{"formula": "MgLa deposited on 3C-SiC(001)", "xc": "r²SCAN with HSE06 band edges", "remark": "this method failed its lab check", "n-type Schottky barrier [eV]": 0.55, "p-type Schottky barrier [eV]": 1.67}
{"formula": "AuAl2 deposited on ZnO(10-10)", "xc": "r²SCAN with HSE06 band edges", "remark": "this method failed its lab check", "n-type Schottky barrier [eV]": -0.35, "p-type Schottky barrier [eV]": 2.84}
{"formula": "Fm-3m ScAs(100) on P63/mmc MoSe2(0001)", "xc": "r²SCAN+rVV10 with HSE06 band edges", "remark": "this method failed a lab check: a barrier's change between two metals on one substrate", "n-type Schottky barrier [eV]": 0.38, "p-type Schottky barrier [eV]": 1.02}
{"formula": "fcc Rh(110)/tetragonal CuAlS2(110)", "xc": "r²SCAN+rVV10 with HSE06 band edges", "remark": "this method failed a lab check: a barrier's change between two metals on one substrate", "n-type Schottky barrier [eV]": 1.74, "p-type Schottky barrier [eV]": 1.40}
{"formula": "α-Pt2Si(101)/zircon-type GdVO4(110)", "xc": "r²SCAN+rVV10 with HSE06 band edges", "remark": "this method failed a lab check: a barrier's change between two metals on one substrate; 4f levels left out", "n-type Schottky barrier [eV]": 0.53, "p-type Schottky barrier [eV]": 3.93}
{"formula": "hexagonal WB2(10-12)/rock-salt MgO(100)", "xc": "r²SCAN+rVV10 with HSE06 band edges", "remark": "this method failed a lab check: a barrier's change between two metals on one substrate", "n-type Schottky barrier [eV]": 3.44, "p-type Schottky barrier [eV]": 3.25}
{"formula": "Zr2Pd on Ga2AsP(001)", "xc": "r²SCAN with HSE06 band edges", "remark": "this method failed its lab check", "n-type Schottky barrier [eV]": 0.92, "p-type Schottky barrier [eV]": 0.89}
{"formula": "hexagonal CrSb(0001)/monoclinic CaTiSiO5(100)", "xc": "r²SCAN+rVV10 with HSE06 band edges", "remark": "this method failed a lab check: a barrier's change between two metals on one substrate", "n-type Schottky barrier [eV]": 0.48, "p-type Schottky barrier [eV]": 4.25}
{"formula": "B2 ErMg(111)/InSe(0001) (P63/mmc)", "xc": "r²SCAN+rVV10 with HSE06 band edges", "remark": "this method failed a lab check: a barrier's change between two metals on one substrate; 4f levels left out", "n-type Schottky barrier [eV]": 0.87, "p-type Schottky barrier [eV]": 0.26}
{"formula": "In deposited on AlGaSb2(001)", "xc": "r²SCAN with HSE06 band edges", "remark": "this method failed a lab check: a barrier's change between two contacts on one III–V crystal; this method failed a lab check: a barrier's change between two nitrides or other such compounds on Si or Ge", "n-type Schottky barrier [eV]": 0.64, "p-type Schottky barrier [eV]": 0.21}
{"formula": "I4/mcm W5Si3(100) on Ia-3 Sc2O3(100)", "xc": "r²SCAN+rVV10 with HSE06 band edges", "remark": "this method failed a lab check: a barrier's change between two metals on one substrate", "n-type Schottky barrier [eV]": 1.46, "p-type Schottky barrier [eV]": 4.22}
{"formula": "amorphous SiO1.71N0.19 deposited on GaSb", "xc": "r²SCAN with hybrid band edges", "remark": "a learned potential made the glass; this method failed its lab check", "electron barrier height [eV]": 3.683, "hole barrier height [eV]": 4.347}
{"formula": "WC deposited on AlGaN2(000-1)", "xc": "r²SCAN with HSE06 band edges", "remark": "this method failed its lab check", "n-type Schottky barrier [eV]": 1.47, "p-type Schottky barrier [eV]": 2.71}
{"formula": "Li on β-Ga2O3(001)", "xc": "r²SCAN with HSE06 band edges", "remark": "this method failed its lab check", "n-type Schottky barrier [eV]": -0.11, "p-type Schottky barrier [eV]": 4.29}
{"formula": "amorphous La0.9Y0.1O1.09N0.27 on 4H-SiC", "xc": "r²SCAN with hybrid band edges", "remark": "a learned potential made the glass; this method failed a lab check: barrier for electrons", "electron barrier height [eV]": -0.089}
{"formula": "C2/m NbTe2(20-1) on P63/mmc GaSe(0001)", "xc": "r²SCAN+rVV10 with HSE06 band edges", "remark": "this method failed a lab check: a barrier's change between two metals on one substrate", "n-type Schottky barrier [eV]": 1.10, "p-type Schottky barrier [eV]": 0.70}